{"compound": "F occupying the oxygen site in a-InGaZnO4", "system": "first shell of the O site before the defect is introduced: Zn at 1.91 Å, In at 2.16, 2.16 and 2.29 Å", "method": "r²SCAN", "remark": "a learned potential made the glass; not checked against measurements; one site in one model", "reaction energy of filling the O vacancy (negative if favourable) (from ½F2, charge 0 when empty and +1 when filled, Fermi level at the conduction band minimum) [eV]": -4.81, "reaction energy of filling the O vacancy (negative if favourable) (from ½F2, charge +2 when empty and +1 when filled, Fermi level at the conduction band minimum) [eV]": -5.32}